* Ni₂IrZn [Pmm2]: r²SCAN EFG tensor eigenvalue Vzz for Zn 3.33 ×10²¹ V/m², quadrupole asymmetry parameter for zinc 0.46, magnitude of the Zn quadrupole coupling constant 9.81 MHz, highest ν_NQR(Zn) 2.83 MHz
* MnAu4Zn5 [P4/mmm]: r²SCAN EFG tensor eigenvalue Vzz for Mn -0.69 ×10²¹ V/m², quadrupole asymmetry parameter for manganese 0.00, magnitude of the Mn quadrupole coupling constant 5.54 MHz, highest ν_NQR(Mn) 1.66 MHz
* CoNb₄C₂S₄ [P2/m]: r²SCAN EFG tensor eigenvalue Vzz for Co 1.03 ×10²¹ V/m², quadrupole asymmetry parameter for cobalt 0.81, magnitude of the Co quadrupole coupling constant 10.5 MHz, highest ν_NQR(Co) 2.08 MHz
* TlCu₂MoCl₈ [P-1]: r²SCAN+U+rVV10 EFG tensor eigenvalue Vzz for Tl -10.4 ×10²¹ V/m², quadrupole asymmetry parameter for thallium 0.29, EFG tensor eigenvalue Vzz for Cu -7.78 ×10²¹ V/m², quadrupole asymmetry parameter for copper 0.27, magnitude of the Cu quadrupole coupling constant 41.4 MHz, highest ν_NQR(Cu) 20.9 MHz
* CrRhPd₂ [P4/mmm]: r²SCAN EFG tensor eigenvalue Vzz for Pd -3.55 ×10²¹ V/m², quadrupole asymmetry parameter for palladium 0.96, magnitude of the Pd quadrupole coupling constant 56.6 MHz, highest ν_NQR(Pd) 15.1 MHz
* Au₂Zn₂Sb [I4/mmm]: r²SCAN EFG tensor eigenvalue Vzz for Zn 0.48 ×10²¹ V/m², quadrupole asymmetry parameter for zinc 0.00, magnitude of the Zn quadrupole coupling constant 1.43 MHz, highest ν_NQR(Zn) 0.428 MHz, EFG tensor eigenvalue Vzz for Sb -5.18 ×10²¹ V/m², quadrupole asymmetry parameter for antimony 0.00
* Sr₂Ca₃Pd₄ [P2₁/c]: r²SCAN EFG tensor eigenvalue Vzz for Sr 1.87 ×10²¹ V/m², quadrupole asymmetry parameter for strontium 0.89, magnitude of the Sr quadrupole coupling constant 13.8 MHz, highest ν_NQR(Sr) 2.15 MHz
* LaIrPdSn2 [P21/m]: r²SCAN EFG tensor eigenvalue Vzz for La 6.16 ×10²¹ V/m², quadrupole asymmetry parameter for lanthanum 0.11, magnitude of the La quadrupole coupling constant 30.7 MHz, highest ν_NQR(La) 6.56 MHz, EFG tensor eigenvalue Vzz for Pd 6.86 ×10²¹ V/m², quadrupole asymmetry parameter for palladium 0.28
* ErW(CN)₈·4H₂O [P4/nmm]: r²SCAN+rVV10 EFG tensor eigenvalue Vzz for W 0.75 ×10²¹ V/m², quadrupole asymmetry parameter for tungsten 0.00, EFG tensor eigenvalue Vzz for O -13.9 ×10²¹ V/m², quadrupole asymmetry parameter for oxygen 0.70, magnitude of the O quadrupole coupling constant 8.59 MHz, highest ν_NQR(O) 2.39 MHz
* MgIrGe [P-62m]: r²SCAN EFG tensor eigenvalue Vzz for Mg 0.87 ×10²¹ V/m², quadrupole asymmetry parameter for magnesium 0.81, magnitude of the Mg quadrupole coupling constant 4.18 MHz, highest ν_NQR(Mg) 1.14 MHz
* CsPr₂Ag₃Te₅ [Cmcm]: r²SCAN+rVV10 EFG tensor eigenvalue Vzz for Cs 3.56 ×10²¹ V/m², quadrupole asymmetry parameter for cesium 0.85, magnitude of the Cs quadrupole coupling constant 0.296 MHz, highest ν_NQR(Cs) 0.058 MHz
* Mn3Ga2Cl8 [C2/m]: r²SCAN+U+rVV10 EFG tensor eigenvalue Vzz for Ga -1.48 ×10²¹ V/m², quadrupole asymmetry parameter for gallium 0.10, magnitude of the Ga quadrupole coupling constant 6.13 MHz, highest ν_NQR(Ga) 3.07 MHz